According to r2SCAN meta-GGA, the (001) surface of Ir5Rh4 (space group I4/mmm) (5.7 Å film) (remark: doubtful) has a N(E) within ~0.2 eV of EF of 1.382 states/eV per atom.

According to r2SCAN meta-GGA, a neutral Pd vacancy in WPd2 (space group Immm) (27-atom cell) has an avg. 1NN radial relaxation around the defect (+ outward, − inward) of -0.034 angstrom and a maximum host-atom displacement of 0.090 angstrom.

According to AM05, a neutral Al vacancy in PuAl2 (space group Fd-3m) (24-atom cell, Pu-rich) (remark: doubtful: it includes the strain energy of another functional's geometry) has a formation energy E_f of 0.4 eV.

At the r2SCAN meta-GGA level, the CdCaBaSb₂ (100) surface (space group Cmc2₁, no. 36) (9.4 Å film) shows a surface energy γ of 0.7 J m-2.

According to PET-OMAD-S (machine-learned potential), Sb₃AsTe₃ (space group Pm, no. 6) (remark: doubtful: it includes the strain energy of another functional's geometry) has a formation enthalpy of -0.1 eV atom⁻¹.

At the HSE06 hybrid DFT level, the (010) surface of WPt2Ge3 (space group Pmc21) (9.3 Å film) shows a calculated band gap of 0.0 eV.

At the TASK level, Ir₄Sb₃AsS₄ (space group R3, no. 146) shows a me* of 0.46 m₀.

At the PET-MAD-S 1.6 (machine-learned potential) level, the GaPd₂Sc₂ (100) surface (space group Immm, no. 71) (8.5 Å film) shows a surface energy γ of 1.6 J m-2.

At the HSE06 hybrid DFT level, the L21 SnNi₂Ti (110) surface (6.4 Å film) (remark: doubtful: it includes the strain energy of another functional's geometry) shows a surface energy γ of 1.8 J m-2.

At the r2SCAN meta-GGA level, Mo_Cu in stannite-type CdCu₂SiTe₄ (1 in 8) (remark: doubtful: the moment doesn't fit the electron count, so bands are partly filled on this k-mesh) shows a net μ_spin per cell of 0.747 μ_B and a highest spin moment of any atom of 0.413 μ_B.

At the PET-OMat-S (machine-learned potential) level, CuCo₉Ru₄ (space group P3m1, no. 156) shows a bulk elastic modulus of 194 GPa.

According to PBEsol+U, V_Na (q = 0) in β2-UNa₂F₆ (27-atom cell) has a net μ_spin per cell of 5 μ_B and a highest spin moment of any atom of 1.704 μ_B.